DFT results

Formula & Space group & System & Method & Computed E$_{gap}$ [eV] & lab value \\
\hline
Co$_3$Cu$_3$Sn$_2$ & Pmmm, no. 47 & +2% [010] uniaxial strain & TM & 0.00 & - \\
potassium tantalate (KTaO$_3$) & R$\bar{3}$, no. 148 & - & r²SCAN & 5.00 & KTaO3 (Pm-3m): band gap 3.6 eV (n-type) \\
Mg$_2$Ge$_5$ZnO$_8$ & P4mm, no. 99 & - & r2SCAN0 & 2.23 & - \\
gallium dibromide (GaBr$_2$) & C2/m, no. 12 & external pressure of 1.5 GPa & evGW0@PBEsol & 4.26 & - \\